DFT results

ordered Sc$_{0.5}$In$_{0.5}$N [C2/m]; LDA; lattice constant a 10.62 Å; lattice constant b 3.211 Å; lattice constant c 5.525 Å; density 6.708 g/cm³; mean distance to the nearest neighbour 2.236 Å; β of the conventional cell 99.17 °